{"formula": "In-substituted Al0.75Sc0.25N in the layered hexagonal phase, kept flat, with In at 12.5% cation-site occupancy", "case": "zero external stress, random alloy modelled by one Al30Sc12In6N48 SQS", "xc": "r2SCAN+rVV10", "effective coordination number of Al": 4.4, "mean bond length of Al [Å]": 1.974, "effective coordination number of In": 4.8, "mean bond length of In [Å]": 2.170, "effective coordination number of Sc": 4.8, "mean bond length of Sc [Å]": 2.118}
{"formula": "wurtzite AlN with Sb on 4.17% of the cation sites", "case": "stress-free, one quasi-random Al46Sb2N48 cell", "xc": "r2SCAN+rVV10", "effective coordination number of Al": 4.0, "mean bond length of Al [Å]": 1.897, "effective coordination number of Sb": 3.1, "mean bond length of Sb [Å]": 2.094, "effective coordination number of N": 3.9, "mean bond length of N [Å]": 1.900}
{"formula": "AlN, layered hexagonal, buckling suppressed by constraint, cation-site dopants Mg (16.7%) and Ta (8.33%)", "case": "wz (0001) in-plane lattice, ε∥ = +2%, 1 SQS, Al36Mg8Ta4N48", "xc": "r2SCAN+rVV10", "effective coordination number of Al": 4.0, "mean bond length of Al [Å]": 1.888, "effective coordination number of Mg": 4.4, "mean bond length of Mg [Å]": 2.020, "effective coordination number of Ta": 4.4, "mean bond length of Ta [Å]": 1.969}
{"formula": "wurtzite Al0.67Sc0.33N with Hf on 4.17% of the cation sites and C on 4.17% of the anion sites", "case": "zero external stress, random alloy modelled by one Al30Sc16Hf2C2N46 SQS", "xc": "r2SCAN+rVV10", "effective coordination number of Al": 4.0, "mean bond length of Al [Å]": 1.915, "effective coordination number of Sc": 4.0, "mean bond length of Sc [Å]": 2.085, "effective coordination number of Hf": 4.3, "mean bond length of Hf [Å]": 2.092}